Computed values

r²SCAN+rVV10 run on bare TiN(100), surface Ti atom (bonded to 5 N, and to Cl of the adsorbate; 0.1 Å above the adsorbate-free surface's top heavy atom) beside the adsorbed product of the step ZrCl4 → ZrCl3* + Cl*, coverage 0.86 per nm² (remark: the product may have lower forms) finished: Ti-N bond length (min) = 2.07 Å, d_max(Ti–N) = 2.20 Å, length of the Ti-Cl bond to the adsorbed species = 2.35 Å